Task: estimate the r2SCAN result for Cs2PdHg2H4 in I4/mmm, No. 139.
Answer: Vzz(Hg) -44.8 ×10²¹ V/m² and Hg-site field-gradient asymmetry parameter 0.00

Task: estimate the r2SCAN with HSE06 band edges result for the point defect P(S) in SnS2 in Fd-3m, No. 227 (in the growth limit that most favours this defect) (remark: further charges may be stable).
Answer: formation energy (charge +3, Fermi level at VBM) -1.60 eV

Task: estimate the r2SCAN+SOC result for Sr2YGaCr2O7 in Ima2.
Answer: μ_orb of Cr (spins ∥ c) -0.013 Bohr magnetons

Task: estimate the r2SCAN+rVV10 on a learned potential's paths result for germanium diffusion via vacancies in trigonal GeSb2Te4 (ion charge: 2, path: the easiest).
Answer: Em 1.61 eV

Task: estimate the HSE06+SOC result for conduction electrons in 10H-ZnS.
Answer: S (900 K, doping 1e+18 cm⁻³) -432 uV/K, S (900 K, doping 1e+19 cm⁻³) -240 uV/K and S (900 K, doping 1e+20 cm⁻³) -87 uV/K

Q: What does r2SCAN give for Zr2Mn3Ga in R-3m, No. 166 (remark: With all its spins parallel, the crystal lies 55 meV per spin above this order in r2SCAN, which is far more than in the model. So its spins don't follow the model, and none of these values can be relied on)?
A: The mean spins by Hirshfeld partitioning (Mn) is 3.32 μB.

Q: What does r2SCAN give for V3Co2Pt2 in Cmmm?
A: The theoretical VBM–CBM gap is 0.0 eV.

Task: estimate the r2SCAN+SOC result for ThMn12-type ZrFe12 in I4/mmm.
Answer: MAE/V -0.16 MJ/m³ and E_MAE -0.014 meV per magnetic atom

Task: estimate the r2SCAN+rVV10 result for Rb2CePuSe4 in P2/m.
Answer: theoretical VBM–CBM gap 0.3 eV

Q: What does r2SCAN give for LaAu2Zn3 in P6/mmm, No. 191?
A: The Vzz(Au) is -17.0 ×10²¹ V/m² and the Au-site field-gradient asymmetry parameter is 0.00.

Task: estimate the HSE06+SOC result for the CdSSe (Se fraction 0.125)/Hg0.6875Zn0.3125S0.6875Te0.3125 heterojunction, strained to InP (001).
Answer: valence band lineup (CdS0.875Se0.125 measured from Hg0.6875Zn0.3125S0.6875Te0.3125) -0.931 eV and theoretical band gap of Hg0.6875Zn0.3125S0.6875Te0.3125 0.587 eV

Q: What does r2SCAN give for YOF in Pnma, No. 62?
A: The directionally averaged linear thermal expansion coefficient αL at 1000 K is 10.5 ppm/K.

Task: estimate the r2SCAN+rVV10 result for the 197Au Mössbauer spectrum of AuTa2S6 in C2/m.
Answer: Au Mössbauer ΔEQ 1.59 mm/s, Vzz(Au) 14.9 ×10²¹ V/m² and Au-site field-gradient asymmetry parameter 0.21

Q: What does DD-RSH-CAM give for O on Sb's site in Al2BiSb in I-42d?
A: The (+1/−1) level relative to the valence band maximum is 0.48 eV and the (+1/−1) level's depth below the conduction band minimum is 0.86 eV.

Q: What does HSE06 give for CeClF2 in Cmcm, No. 63?
A: The theoretical smallest direct gap is 4.73 eV.

Q: What does r2SCAN+rVV10 give for KHg2InSe4 in I222, No. 23?
A: The Vzz(Hg) is -61.6 ×10²¹ V/m² and the Hg-site field-gradient asymmetry parameter is 0.12.